rutile SnO2 in P42/mnm, tetragonal, complex of nitrogen on the oxygen site and niobium on the tin site, charge 0, atom: Sn with 5 O at 2.05 to 2.08 Å and 1 N at 2.08 Å, 2.1 Å from the defect by r²SCAN => Bader charge of Sn (ground state) 2.52 e, change in the Bader charge of Sn (from the perfect crystal) -0.06 e